Simulation summary

1. am-InGaZnO₄, Ga atom (bonded to 4 O; 3.26 Å from the defect) at an O vacancy holding one H (charge -1; as H on metal; the missing O was bonded to 1 In, 2 Ga and 1 Zn; nearest metals Zn at 1.9 Å, Ga at 1.9 Å, In at 2.5 Å, Ga at 2.9 Å and Ga at 3.1 Å): DFT (r2SCAN) (remark: such values missed their lab check; a learned potential made the glass; it may ionize in a larger cell; metals trap two of the electrons, and in HSE06 such forms are almost never as stable as charge +1; includes a lasting rearrangement of the glass; the sign means little, as η is near 1) ⁷¹Ga QCC (C_Q) -8.3 MHz, asymmetry parameter η of the electric field gradient tensor 0.97
2. amorphous Ga2O3, Ga atom (bonded to 4 O; 3.68 Å from the defect) at interstitial H (charge -1; as H on metal; nearest metals Ga at 1.6 Å, Ga at 2.0 Å, Ga at 3.1 Å, Ga at 3.6 Å and Ga at 3.6 Å): DFT (r2SCAN) (remark: such values missed their lab check; a learned potential made the glass; usually not the lowest form at this charge) ⁷¹Ga QCC (C_Q) -17.7 MHz, asymmetry parameter η of the electric field gradient tensor 0.36
3. amorphous ternary oxide containing gallium and zinc in a mole ratio of 5 to 1, Ga atom (bonded to 5 O; 3.59 Å from the defect) at an O vacancy (charge 0; the missing O was bonded to 3 Ga; nearest metals Ga at 1.6 Å, Ga at 1.7 Å, Ga at 2.1 Å, Zn at 2.8 Å and Ga at 3.0 Å): LAK on r2SCAN geometries (remark: such values missed their lab check; a learned potential made the glass) ⁷¹Ga QCC (C_Q) 22.0 MHz
4. amorphous ternary oxide containing indium and gallium in a mole ratio of 1 to 1, Ga atom (bonded to 4 O and 1 H; to 4 O without the defect; 1.62 Å from the defect) at an O vacancy holding two H (charge 0; as two H on metals; the missing O was bonded to 3 Ga; nearest metals Ga at 1.6 Å, Ga at 2.1 Å, Ga at 2.4 Å, In at 3.3 Å and Ga at 3.4 Å): LAK on r2SCAN geometries (remark: such values missed their lab check; a learned potential made the glass; includes a lasting rearrangement of the glass) ⁷¹Ga QCC (C_Q) -19.3 MHz
5. amorphous ternary oxide containing indium and gallium in a mole ratio of 3 to 1, Ga atom (with a share of the trapped electrons; neighbours O at 1.88, 1.88 and 1.93 Å; nearest metal Ga at 2.56 Å; 1.51 Å from the defect) at an O vacancy (charge 0; the missing O was bonded to 2 In and 2 Ga; nearest metals Ga at 1.5 Å, Ga at 1.7 Å, In at 2.5 Å, In at 2.7 Å and In at 3.6 Å): HSE06 on r2SCAN geometries (remark: such values missed their lab check; a learned potential made the glass) ⁷¹Ga QCC (C_Q) 23.3 MHz, asymmetry parameter η of the electric field gradient tensor 0.82
6. amorphous ternary oxide containing indium and gallium in a mole ratio of 1 to 5, Ga atom (bonded to 5 O; 3.57 Å from the defect) at an O vacancy with one H 2.8 Å away (charge -1; as H on metal; the missing O was bonded to 3 Ga; the metals nearest to the vacant site are Ga at 1.5 Å, Ga at 1.7 Å, Ga at 2.2 Å, Ga at 3.2 Å and Ga at 3.3 Å): DFT (r2SCAN) (remark: such values missed their lab check; a learned potential made the glass; metals trap two of the electrons, and in HSE06 such forms are almost never as stable as charge +1) ⁷¹Ga QCC (C_Q) -21.1 MHz, asymmetry parameter η of the electric field gradient tensor 0.82
7. amorphous ternary oxide containing gallium and zinc in a mole ratio of 1 to 1, Ga atom (bonded to 4 O; 3.72 Å from the defect) at interstitial H (charge +1; as a hydroxyl; nearest metals Ga at 2.4 Å, Zn at 2.6 Å, Zn at 2.6 Å, Ga at 2.6 Å and Zn at 2.7 Å): LAK on r2SCAN geometries (remark: such values missed their lab check; a learned potential made the glass) ⁷¹Ga QCC (C_Q) -16.8 MHz
8. amorphous In-Ga-Zn oxide (In:Ga:Zn = 1:3:6), Ga atom (bonded to 4 O; 3.24 Å from the defect) at an O vacancy (charge +2; the missing O was bonded to 2 Ga and 1 Zn; nearest metals Ga at 2.0 Å, Zn at 2.5 Å, Zn at 3.1 Å, Ga at 3.2 Å and Zn at 3.4 Å): LAK on r2SCAN geometries (remark: such values missed their lab check; a learned potential made the glass; includes a lasting rearrangement of the glass) ⁷¹Ga QCC (C_Q) 17.6 MHz
9. non-crystalline In–Ga–Zn oxide with [In]:[Ga]:[Zn] = 1:4:1, Ga atom (bonded to 5 O; 3.88 Å from the defect) at interstitial H (charge -1; as H on metal; nearest metals Ga at 1.7 Å, Zn at 1.8 Å, Ga at 2.8 Å, Ga at 3.0 Å and Ga at 3.1 Å): LAK on r2SCAN geometries (remark: such values missed their lab check; a learned potential made the glass; usually not the lowest form at this charge) ⁷¹Ga QCC (C_Q) -18.0 MHz
10. non-crystalline In–Ga–Zn oxide with [In]:[Ga]:[Zn] = 2:1:3, Ga atom (bonded to 5 O at 1.89 to 2.03 Å), undefected host, quenched structure no. 4: LAK on r2SCAN geometries (remark: such values missed their lab check; a learned potential made the glass) ⁷¹Ga QCC (C_Q) 21.5 MHz
11. non-crystalline In–Ga–Zn oxide with [In]:[Ga]:[Zn] = 2:1:1, Ga atom (bonded to 4 O; 2.78 Å from the defect) at interstitial H (charge -1; as a hydroxyl; nearest metals Zn at 2.4 Å, Zn at 2.4 Å, Ga at 2.8 Å, In at 2.9 Å and Ga at 3.0 Å): HSE06 on r2SCAN geometries (remark: such values missed their lab check; a learned potential made the glass; it may ionize in a larger cell; metals trap two of the electrons, and in HSE06 such forms are almost never as stable as charge +1) ⁷¹Ga QCC (C_Q) 24.4 MHz
12. amorphous In-Ga-Zn oxide (In:Ga:Zn = 2:3:1), Ga atom (bonded to 5 O; 3.64 Å from the defect) at an O vacancy (charge 0; the missing O was bonded to 1 In, 2 Ga and 1 Zn; nearest metals In at 1.6 Å, Ga at 1.7 Å, Ga at 2.3 Å, Zn at 2.8 Å and Ga at 3.4 Å): DFT (r2SCAN) (remark: such values missed their lab check; a learned potential made the glass) ⁷¹Ga QCC (C_Q) 9.5 MHz, asymmetry parameter η of the electric field gradient tensor 0.28
13. amorphous ternary oxide containing indium and gallium in a mole ratio of 2 to 1, Ga atom (neighbours O at 1.82, 1.86, 1.86 and 1.90 Å; nearest metal Ga at 2.90 Å; 3.57 Å from the defect) at interstitial H (charge +1; as a hydroxyl; nearest metals In at 2.5 Å, Ga at 2.6 Å, In at 2.6 Å, Ga at 2.8 Å and In at 2.8 Å): HSE06 on r2SCAN geometries (remark: such values missed their lab check; a learned potential made the glass) ⁷¹Ga QCC (C_Q) 17.4 MHz, asymmetry parameter η of the electric field gradient tensor 0.86
14. amorphous In-Ga-Zn oxide (In:Ga:Zn = 1:2:1), Ga atom (bonded to 4 O at 1.81 to 1.87 Å), defect-free, quenched sample 5: LAK on r2SCAN geometries (remark: such values missed their lab check; a learned potential made the glass) ⁷¹Ga QCC (C_Q) 17.3 MHz
15. non-crystalline In–Ga–Zn oxide with [In]:[Ga]:[Zn] = 1:1:2, Ga atom (bonded to 4 O and 1 H; to 4 O without the defect; 1.74 Å from the defect) at interstitial H (charge -1; as H on metal; nearest metals Zn at 1.7 Å, Ga at 1.7 Å, Zn at 2.6 Å, Ga at 3.2 Å and In at 3.3 Å): HSE06 on r2SCAN geometries (remark: such values missed their lab check; a learned potential made the glass; usually not the lowest form at this charge; includes a lasting rearrangement of the glass) ⁷¹Ga QCC (C_Q) 22.1 MHz
16. non-crystalline In–Ga–Zn oxide with [In]:[Ga]:[Zn] = 3:2:1, Ga atom (bonded to 5 O at 1.87 to 2.17 Å), undefected host, quenched structure no. 6: r2SCAN with semicore states (remark: such values missed their lab check; a learned potential made the glass; the sign means little, as η is near 1) ⁷¹Ga QCC (C_Q) -14.5 MHz
17. amorphous Ga-Zn oxide (Ga:Zn = 2:1), Ga atom (bonded to 4 O; 3.65 Å from the defect) at an O vacancy with one H 2.5 Å away (charge -1; as H on metal; the missing O was bonded to 2 Ga and 2 Zn; the metals nearest to the vacant site are Zn at 1.6 Å, Ga at 2.1 Å, Ga at 2.2 Å, Zn at 2.4 Å and Ga at 3.6 Å): LAK on r2SCAN geometries (remark: such values missed their lab check; a learned potential made the glass; metals trap two of the electrons) ⁷¹Ga QCC (C_Q) -11.0 MHz
18. amorphous ternary oxide containing indium and gallium in a mole ratio of 1 to 2, Ga atom (bonded to 4 O; 3.56 Å from the defect) at interstitial H (charge +1; as a hydroxyl; nearest metals Ga at 2.6 Å, Ga at 2.6 Å, Ga at 2.7 Å, Ga at 3.1 Å and In at 3.3 Å): LAK on r2SCAN geometries (remark: such values missed their lab check; a learned potential made the glass; includes a lasting rearrangement of the glass) ⁷¹Ga QCC (C_Q) -12.6 MHz
19. amorphous In-Ga-Zn oxide (In:Ga:Zn = 1:3:2), Ga atom (bonded to 4 O at 1.80 to 1.89 Å), defect-free, quenched sample 8: r2SCAN with semicore states (remark: such values missed their lab check; a learned potential made the glass) ⁷¹Ga QCC (C_Q) -17.8 MHz